[r²SCAN] V6Au2CN (P4/mmm, tetragonal): formation energy from the elements = -0.6 eV atom⁻¹
[r²SCAN] Hg2Mo2O7 (P-1, triclinic): formation energy from the elements = -1.6 eV atom⁻¹
[r²SCAN] Mn3Pd12Ge (P4/mmm, tetragonal): formation energy from the elements = -0.4 eV atom⁻¹
[r²SCAN] ZrPd4Sb (Cmmm, orthorhombic): formation energy from the elements = -0.7 eV atom⁻¹
[r²SCAN] ScTi3 (Pmm2, orthorhombic): formation energy from the elements = 0.1 eV atom⁻¹
[r²SCAN] BaPtP2 (P2/m, monoclinic): formation energy from the elements = -1.1 eV atom⁻¹
[r2SCAN+rVV10] Cs2GdErTe4 (P-3m1): formation energy from the elements = -1.6 eV atom⁻¹
[r²SCAN] Y2RuIrGa4 (Amm2): formation energy from the elements = -0.7 eV atom⁻¹